First-principles data

Task: estimate the HISS result for a neutral Cu antisite on the Pt site in WPt4Cu3 (space group C2/m, no. 12) (supercell size: 32 atoms).
Answer: density of states within about 0.4 eV of the Fermi level 0.293 states/eV per atom

Q: What does HSE12s give for Ti3Pd3Ge2Si (space group P-62m, no. 189)?
A: The calculated band gap is 0.00 eV.